rev-vdW-DF2 predicts that CH3CH2C(O)CHCHCHCH on the (0001) surface of ruthenium has a nearest surface Ru distance from adsorbate C of 2.06 Å, a nearest surface Ru distance from adsorbate H of 1.96 Å, a nearest surface Ru distance from adsorbate O of 2.07 Å, a largest C-C bond length inside the adsorbate of 1.53 Å, a r(C–H) within the adsorbate of 1.15 Å and a r(C–O) within the adsorbate of 1.31 Å.